Simulation summary

monoclinic SrSbO2Cl(010) surface (P2_1/m), 12.5 Å film by HISS => calculated min. direct gap 4.825 eV
La5Ga4Al (P4/mmm), neutral Al vacancy, 40-atom cell, from the pure elements by MACE-MPA-0 (machine-learned potential) => energy of formation 1.00 eV
rhombohedral MgGa2Te4 (R-3m) by HSE06+D3 => average volume per atom 30.9 Å^3/atom
rhombohedral Y2ScAlO6(11-20) surface (R-3), 10.9 Å film by DFT-PBEsol => γ_surf 1.23 J m-2